HSE run on Pb4STe2Se (C2/m) finished: energy of mixing from Pb4SSe3 and Pb4STe3 in the R-3m structure = 4.048 meV/atom